First-principles data

- Ga₇P₆Sb in Cm: GFN1-xTB (tight binding) average volume per atom 23 A^3/atom
- NpCo2Ge2 in I4/mmm: r2SCAN+SOC total magnetic moment per atom 0.8 μB/atom
- O₆Pb₂ScTa in P4/mmm: revTPSS (remark: doubtful) conduction-band effective mass 0.44 m₀
- La₂O₁₂Sr₂W₂Zn in R-3: CHGNet 0.3.0 (machine-learned potential) average volume per atom 13 A^3/atom
- ScPt2Cd in P4/mmm, at 5 GPa: TM average volume per atom 17 A^3/atom
- BaPb₂S₄Sr in P2/m: WC conduction-band effective mass 0.27 m₀
- NbO₆PbSn₂ in P4mm: PBEsol+DMFT highest long-lived on-site d-electron moment in the paramagnetic (PM) phase 0.257 μ_B, max. instantaneous d moment 1.450 μ_B, ratio of the quasiparticle effective mass to the band mass 1.330
- Al₁₁Cr₄ in P-1: PBEsol average volume per atom 14 A^3/atom
- C₂O₆S₂Sb₂ in C2/c, pressurized to 6 GPa: LDA (remark: doubtful) m_h* (harmonic average over directions) 0.862 m₀
- SnSi2O6 in C222: PBEsol conduction-band effective mass 0.62 m₀
- alpha-CTa₂, pressurized to 2.5 GPa: r2SCAN+rVV10 D(E) averaged from about 0.2 eV below to about 0.2 eV above E_F 0.222 states/eV per atom, average band velocity magnitude at E_F 5.030 10⁵ m/s
- Fe₄NiPt₅ in P4/mmm, pressurized to 1.5 GPa: LAK total magnetic moment per atom 1.6 μB/atom
- LaNiO3 in R-3c, +3% biaxial strain in the (0001) plane: HSE06 D(E) averaged from about 0.2 eV below to about 0.2 eV above E_F 0.247 states/eV per atom, total energy per atom referenced to zero strain 20.15 meV per atom, average in-plane normal stress (+ tensile, − compressive) 9.460 GPa
- LuMn₆Se₈ in Fm-3m, uniaxially strained by +1% along [111]: r2SCAN (remark: not the ground state) average volume per atom 31 A^3/atom
- ScNaS2O8 in C2/m: r2SCAN median energy of optical transitions 12.02 eV
- CdMnOS in P4/nmm: r2SCAN (remark: not the ground state) D(E) averaged from about 0.2 eV below to about 0.2 eV above E_F 0.237 states/eV per atom, spin polarisation of the electronic states near the Fermi level 54.38 %, maximum local spin moment 4.242 μ_B
- Ge₂N₈SiZr₃ in R3m: HSE06 (remark: doubtful) calculated min. direct gap 0.697 eV
- IrMn7 in Fm-3m, -1% uniaxial strain along [001]: r2SCAN total magnetic moment per atom 3.5 μB/atom
- PtTi₅ in C2/m: PET-OMat-S (machine-learned potential) heat of formation -0.3 eV per atom
- MnS₂ in Fd-3m: PBEsol total magnetic moment per atom 0.9 μB/atom
- CsPo in F-43m: PBEsol average volume per atom 82 A^3/atom
- NiPt₂Si₃ in R3m, -3% equibiaxial strain in (11-20), other strain components zero: HISS D(E) averaged from about 0.2 eV below to about 0.2 eV above E_F 0.255 states/eV per atom, total energy per atom referenced to zero strain 36.64 meV per atom, average in-plane normal stress (+ tensile, − compressive) -13.99 GPa
- Sr3Ga3Ge2TaO14 in P321, +3% biaxial strain in the (0001) plane, other dimensions held: PBEsol calculated electronic band gap 3.3 eV
- C10H8BrN3O2 in P21/m: TPSSh calculated electronic band gap 3.2 eV